Simulation summary

Compound	Space group	System	Theory	Remark	Result
Rb2NaInI4	P2/m	-	HSEsol	-	theoretical energy band gap 3.3 eV
LiSr2AgSb2	P-6m2, No. 187	-	AM05	-	mean atomic volume 28 Å3/atom
CrRh4CuGa2	P4/mmm, No. 123	pressurized to 5 GPa	r2SCAN meta-GGA	-	mean atomic volume 13 Å3/atom
Sr2AsBr	R-3m, No. 166	(0001) in-plane biaxial strain of +3.6%, no out-of-plane cell relaxation	r2SCAN meta-GGA	without LO-TO splitting	highest-frequency Γ mode without LO–TO splitting 144 cm-1
ordered LiIn0.5Ga0.5O2	I-4, No. 82	-	DFT-LDA	-	mean atomic volume 12 Å3/atom
Ta3MoN2	P3m1	-	HSE06 hybrid DFT	-	theoretical energy band gap 0.0 eV
Zn6TiO8	Fm-3m, No. 225	-	r²SCAN+D3(BJ)	-	theoretical Eg (direct) 2.182 eV
B2NAs	P-4m2, No. 115	uniaxial strain ε = -0.8% along [001]	optPBE-vdW	-	E_strain 0.784 meV per atom; uniaxial stress σ (positive in tension) -3.074 GPa
Rb2AuAgTe2	C2/m, No. 12	-	PET-OMAD-S (machine-learned potential)	without LO-TO splitting	highest-frequency Γ mode without LO–TO splitting 226 cm-1
Pt2AgGa2	P-3m1, No. 164	-	r2SCAN meta-GGA	-	electronic density of states near the Fermi level (within about 0.2 eV) 0.323 states/eV per atom
V5Ir	Cmmm, No. 65	-	SG4	-	formation energy from the elements -0.3 eV/atom
BSi2As	I-42d, No. 122	(100) in-plane biaxial strain of +1%, no out-of-plane cell relaxation	MACE-MPA-0 (machine-learned potential)	without LO-TO splitting	highest-frequency Γ mode without LO–TO splitting 404 cm-1